Within r2SCAN, the (01-15) facet of ZrNb7 [R-3m] is found to have a work function φ of 3.85 eV.